Calculated properties

1. In4Al2P5As (space group Pmm2), titanium atom occupying an aluminum lattice site (site 1 of 2), 1 in 4: r²SCAN lattice parameter a 4.128 angstrom, unit-cell parameter b 4.123 angstrom, c 17.27 angstrom, average nearest-neighbor distance at the 4-coordinate dopant site 2.472 angstrom, per-atom volume change ΔV/V_0 0.972 %
2. zinc cadmium tin arsenide (ZnCdSn2As4) (space group P1): r²SCAN ΔH_f -0.23 eV/atom
3. Cu2HgSiSeSTe2 (space group Cm): HSE06 V/N 24.8 Å³ per atom
4. Ti-Mo-Pd compound Ti2MoPd (space group Fm-3m): HSE06 calculated band-gap energy 0.00 eV
5. tantalum tungsten carbide (Ta2WC3) (space group I4/mmm), (001)-oriented surface, 19.8 Å film: PBEsol specific surface energy 1.52 J/m^2
6. Ca-Y-In compound CaYIn6 (space group P4/mmm), lanthanum atom occupying an yttrium lattice site, 1 in 4: r²SCAN substitution energy -0.16 eV
7. In8P3AsSb4 (space group Pm), neutral vacant indium site (site 7 of 8), 32-atom cell, from the pure elements: r2SCAN+SOC (remark: doubtful: it includes the strain energy of another functional's geometry) formation energy 3.33 eV
8. O2I (space group P21/c): PBEsol+D3(BJ) calculated widest gap in the density of states around E_F 1.458 eV, calculated energy gap between occupied and unoccupied states 1.458 eV